Computed values

Task: estimate the PBEsol on HSE06 geometries result for the (Al_{Si}–Be_{Si}) defect complex in 4H-carborundum (4H polytype, charge 0, spin 1/2, on the hexagonal site of Si and the quasi-cubic site of Si, about Cs symmetry, nucleus: Si with 4 C at 1.87 to 1.91 Å, 1.87 Å from the atom with the most spin, mean of 2 alike) (remark: the ground state is unsure; a mean over unlike nuclei or directions; may be spin-contaminated).
Answer: spin-up minus spin-down electron count in the atom's Voronoi cell 0.003 electrons

Q: What does DFT-HSE06 give for the (Sc_{Zr}–V_{O}) defect complex in monoclinic zirconium(IV) oxide (charge +2, spin 1/2, on the O site with 3 Zr at a mean 2.09 Å, about C1 symmetry, nucleus: Zr with 6 O at 2.03 to 2.26 Å, 3.61 Å from the atom with the most spin)?
A: The spin-up minus spin-down electron count in the atom's Voronoi cell is -0.001 electrons and the Nd↑ − Nd↓ in the atom's PAW sphere is -0.001 electrons.

Q: What does PBEsol on HSE06 geometries give for the (Al_{Si}–P_{Si}) defect complex in zircon-type hafnium(IV) silicate (charge +1, spin 1/2, about Cs symmetry, nucleus: Hf with 8 O at 2.06 to 2.29 Å, 2.2 Å from the atom with the most spin)?
A: The spin-up minus spin-down electron count in the atom's Voronoi cell is -0.007 electrons.

Q: What does DD-PBE0 on HSE06 geometries give for a vanadium atom occupying a Si lattice site in zincblende SiGe (an ordered alloy, charge -1, spin 1, about Td symmetry, nucleus: Si with 4 Ge at 2.39 to 2.40 Å, 7.87 Å from the atom with the most spin, mean of 12 alike)?
A: The spin-up minus spin-down electron count in the atom's Voronoi cell is -0.003 electrons.

Task: estimate the r2SCAN on HSE06 geometries result for Re on Ti's site in rutile TiO2 (P42/mnm) (charge 0, spin 3/2, about D2h symmetry, nucleus: Ti with 6 O at 1.93 to 1.99 Å, 3.58 Å from the atom with the most spin, mean of 4 alike).
Answer: spin-up minus spin-down electron count in the atom's Voronoi cell 0.034 electrons

Q: What does PBEsol on HSE06 geometries give for the In_{P} defect in ZB indium monophosphide (charge 0, spin 1, about C3v symmetry, nucleus: P with 4 In at 2.53 to 2.56 Å, 4.34 Å from the atom with the most spin, mean of 3 alike)?
A: The spin-up minus spin-down electron count in the atom's Voronoi cell is 0.031 electrons.

Q: What does r2SCAN on HSE06 geometries give for the Rh_{Si} defect in β-trisilicon tetranitride (charge 0, spin 1/2, about Cs symmetry, nucleus: Rh with 4 N at 1.84 to 2.00 Å, part of the defect and with the most spin)?
A: The spin-up minus spin-down electron count in the atom's Voronoi cell is 0.551 electrons.

Task: estimate the DD-PBE0 on HSE06 geometries result for the Li_{Ga} defect in zincblende gallium monophosphide (F-43m, #216) (charge -1, spin 1/2, about C3v symmetry, nucleus: Ga with 4 P at 2.34 to 2.38 Å, 2.34 Å from the atom with the most spin, mean of 3 alike).
Answer: spin-up minus spin-down electron count in the atom's Voronoi cell 0.004 electrons

Task: estimate the DFT-HSE06 result for the Cl_{Si} defect in c-elemental silicon (charge 0, spin 1/2, about C1 symmetry, nucleus: Si with 4 Si at 2.35 to 2.36 Å, 6.81 Å from the atom with the most spin) (remark: may be spin-contaminated).
Answer: spin-up minus spin-down electron count in the atom's Voronoi cell -0.030 electrons, Ns↑ − Ns↓ in the atom's PAW sphere -0.004 electrons, spin-up minus spin-down p occupation in the atom's PAW sphere -0.005 electrons and Nd↑ − Nd↓ in the atom's PAW sphere -0.002 electrons

Q: What does DD-PBE0 on HSE06 geometries give for Si on Al's site next to Zr on Al's site in wurtzite AlN (P63mc) (charge +1, spin 1/2, about C1 symmetry, nucleus: Al with 4 N at 1.86 to 1.95 Å, 3.27 Å from the atom with the most spin)?
A: The spin-up minus spin-down electron count in the atom's Voronoi cell is 0.012 electrons.

Task: estimate the r2SCAN on HSE06 geometries result for the (Al_{Y}–V_{O}) defect complex in C-type yttrium sesquioxide (charge -1, spin 1/2, on the Y site with 6 O at a mean 2.28 Å, about C1 symmetry, nucleus: O with 1 Al at 1.80 Å and 3 Y at 2.30 to 2.39 Å, 4.39 Å from the atom with the most spin).
Answer: spin-up minus spin-down electron count in the atom's Voronoi cell 0.026 electrons

Q: What does PBEsol on HSE06 geometries give for the Hg_{C} defect in cubic diamond (carbon) (charge 0, spin 1, about C2v symmetry, nucleus: Hg with 4 C at 1.91 to 1.96 Å, part of the defect, 1.96 Å from the atom with the most spin)?
A: The spin-up minus spin-down electron count in the atom's Voronoi cell is 0.290 electrons.

Task: estimate the DFT-HSE06 result for the Tc_{Ti} defect in tetragonal strontium titanium trioxide (charge +1, spin 1, about C1 symmetry, nucleus: Tc with 6 O at 1.89 to 2.01 Å, part of the defect and with the most spin) (remark: some of the distortion may be the host's own).
Answer: spin-up minus spin-down electron count in the atom's Voronoi cell 1.454 electrons, Ns↑ − Ns↓ in the atom's PAW sphere 0.006 electrons, spin-up minus spin-down p occupation in the atom's PAW sphere 0.004 electrons, Nd↑ − Nd↓ in the atom's PAW sphere 1.421 electrons and f-orbital spin population in the atom's PAW sphere 0.001 electrons

Q: What does PBEsol on HSE06 geometries give for the (C_{O}–Mg_{Hf}) defect complex in hafnium zirconate (Pc, #7) (polar orthorhombic phase, Hf and Zr in alternate (001) planes, charge -1, spin 1/2, on the O site with 2 Hf and 1 Zr at a mean 2.11 Å, about C1 symmetry, nucleus: Hf with 6 O at 2.10 to 2.38 Å and 1 C at 2.21 Å, 2.21 Å from the atom with the most spin)?
A: The spin-up minus spin-down electron count in the atom's Voronoi cell is 0.058 electrons.

Task: estimate the PBEsol on HSE06 geometries result for the Pt_{Ga} defect in wurtzite gallium mononitride (P63mc, #186) (charge -1, spin 1, about C3v symmetry, nucleus: Pt with 4 N at 2.09 to 2.18 Å, part of the defect and with the most spin).
Answer: spin-up minus spin-down electron count in the atom's Voronoi cell 1.018 electrons

Q: What does r2SCAN on HSE06 geometries give for the Mo_{In} defect in c-diindium trioxide (charge +1, spin 1, on the In site with 6 O at a mean 2.19 Å, about C2 symmetry, nucleus: Mo with 6 O at 2.01 to 2.16 Å, part of the defect and with the most spin)?
A: The spin-up minus spin-down electron count in the atom's Voronoi cell is 1.584 electrons.

Task: estimate the DD-PBE0 on HSE06 geometries result for Mg on Hf's site next to S on O's site in monoclinic HfO2 (P21/c) (charge -1, spin 1/2, on the O site with 3 Hf at a mean 2.08 Å, about C1 symmetry, nucleus: Hf with 6 O at 2.09 to 2.22 Å and 1 S at 2.47 Å, 2.47 Å from the atom with the most spin) (remark: this charge is never the stable one).
Answer: spin-up minus spin-down electron count in the atom's Voronoi cell 0.002 electrons

Task: estimate the DD-PBE0 on HSE06 geometries result for the Sc_{Sn} defect in tetragonal rutile tin(IV) oxide (charge +1, spin 1, about C2v symmetry, nucleus: Sn with 6 O at 2.06 to 2.08 Å, 3.61 Å from the atom with the most spin, mean of 4 alike).
Answer: spin-up minus spin-down electron count in the atom's Voronoi cell 0.000 electrons

Q: What does DFT-HSE06 give for Sn on Ga's site next to interstitial H in zinc-blende GaAs (F-43m) (charge +1, spin 1/2, about C3v symmetry, nucleus: Sn with 4 As at 2.60 to 2.95 Å, part of the defect and with the most spin) (remark: this charge is never the stable one)?
A: The spin-up minus spin-down electron count in the atom's Voronoi cell is 0.330 electrons, the Ns↑ − Ns↓ in the atom's PAW sphere is 0.090 electrons, the spin-up minus spin-down p occupation in the atom's PAW sphere is 0.157 electrons and the f-orbital spin population in the atom's PAW sphere is 0.001 electrons.

Q: What does DD-PBE0 on HSE06 geometries give for the (Sn_{Si}–Zr_{Si}) defect complex in alpha-quartz silicon(IV) oxide (charge +1, spin 1/2, about C1 symmetry, nucleus: Si with 4 O at 1.61 to 1.62 Å, 4.73 Å from the atom with the most spin)?
A: The spin-up minus spin-down electron count in the atom's Voronoi cell is 0.000 electrons.

Q: What does DD-PBE0 on HSE06 geometries give for the (F_{O}–Li_{Ga}) defect complex in monoclinic gallium sesquioxide (charge +1, spin 1, on the Ga site with 4 O at a mean 1.84 Å and the O site with 3 Ga at a mean 1.91 Å, about Cs symmetry, nucleus: Ga with 6 O at 1.93 to 2.07 Å, 2.01 Å from the atom with the most spin, mean of 2 alike)?
A: The spin-up minus spin-down electron count in the atom's Voronoi cell is -0.006 electrons.

Task: estimate the DFT-HSE06 result for the Cr_{La} defect in hexagonal lanthanum sesquioxide (P-3m1, #164) (charge +1, spin 1, about C3v symmetry, nucleus: La with 7 O at 2.36 to 2.67 Å, 3.98 Å from the atom with the most spin, mean of 6 alike).
Answer: spin-up minus spin-down electron count in the atom's Voronoi cell 0.000 electrons

Q: What does DFT-HSE06 give for the (V_{Ge}–F_{i}) defect complex in germanium-I (at the measured lattice, charge -1, spin 1, about Cs symmetry, nucleus: F with 1 Ge at 1.81 Å, part of the defect, 2.73 Å from the atom with the most spin) (remark: the ground state is unsure; probably depends on the cell's size)?
A: The spin-up minus spin-down electron count in the atom's Voronoi cell is 0.055 electrons, the Ns↑ − Ns↓ in the atom's PAW sphere is 0.001 electrons and the spin-up minus spin-down p occupation in the atom's PAW sphere is 0.021 electrons.

Q: What does DD-PBE0 on HSE06 geometries give for the (Y_{Ge}–Y_{Ge}) defect complex in α-quartz germanium(IV) oxide (P3121, #152) (charge -1, spin 1/2, about C1 symmetry, nucleus: Y with 6 O at 2.10 to 2.91 Å, part of the defect, 6.58 Å from the atom with the most spin) (remark: this charge is never the stable one)?
A: The spin-up minus spin-down electron count in the atom's Voronoi cell is 0.000 electrons.